When ZrNiO3 [R-3, No. 148] is calculated with MACE-MPA-0 (machine-learned potential) (remark: without LO-TO splitting), the highest-frequency Γ mode without LO–TO splitting is 623 cm^-1. We ran DFT (LDA) on C4H4Cl2HgN2O [P21/c, No. 14] and found that its computed minimum direct band gap is 3.056 eV. When UCs2O4 [Cmmm, No. 65] is calculated with DFT-PBEsol, the lowest optical-branch frequency at the BZ center (negative for an imaginary mode) is 37.99 cm^-1, the direction-averaged optical dielectric constant is 3.071 and the static refractive index n(0) averaged over directions is 1.752. When PtFe2 [Fd-3m, No. 227] (tetrahedral spin order) is calculated with DFT-PBEsol (remark: doubtful), the electronic DOS in a window of about ±0.2 eV centered on the Fermi energy is 1.158 states/eV per atom and the total energy with respect to the ferromagnetically initialised state is 194.4 meV per Fe atom. When SnHgSe [P3m1, No. 156] is calculated with DFT-r2SCAN, the atomic volume is 29 Å³ per atom. We ran DFT (LDA) on C6H8N2O2 [P21/c, No. 14] (-2% (010) biaxial strain) and found that its computed Eg is 2.2 eV. When In4N2PAs [Amm2, No. 38] is calculated with DFT-r2SCAN, the total energy with respect to the Pmm2-ordered phase is -16.36 meV per atom. We ran DFT-PBEsol on Sc3VCo4 [P4/mmm] and found that its electronic DOS in a window of about ±0.2 eV centered on the Fermi energy is 0.817 states/eV per atom. We ran DFT-r2SCAN on HfSe2 [Pnma, No. 62] and found that its atomic volume is 21 Å³ per atom. We ran WC on WFe6Ir [P4/mmm] and found that its electronic DOS in a window of about ±0.2 eV centered on the Fermi energy is 0.981 states/eV per atom, its spin polarization P close to the Fermi level is -10.55 %, its largest local magnetic moment (spin contribution) is 2.551 μ_B, its magnetocrystalline anisotropy energy (MAE, easy axis positive) is -0.660 meV per atom, its magneto-crystalline anisotropy energy (MAE) per volume (positive values favour an easy axis) is -8.806 MJ/m³ and its orbital moment m_orb of the most strongly magnetic element is 0.080 μ_B. We ran PBEsol+DMFT on CrV3P4 [Pm] (+1% biaxial strain in the (001) plane) and found that its highest long-lived on-site d-electron moment in the paramagnetic (PM) phase is 0.338 μ_B, its maximum short-time (τ = 0) d-shell moment is 1.997 μ_B and its m*/m_band is 1.347. We ran DFT-HSE06 on Ru4OsCrTi6 [Immm, No. 71] and found that its computed Eg is 0.0 eV. We ran rVV10 on Hf3VS4Te4 [P3m1, No. 156] and found that its net magnetization is 0.1 μB per atom. We ran rev-vdW-DF2 on VBaI4 [P2/m, No. 10] and found that its formation energy is -1.3 eV/atom. We ran r²SCAN+rVV10 on Au7Ge [Fm-3m, No. 225] and found that its atomic volume is 17 Å³ per atom. When ZnYb [Pm-3m, No. 221] (fixed YbPt cell) is calculated with DFT (LDA), the ⟨vF⟩ is 2.852 10⁵ m/s.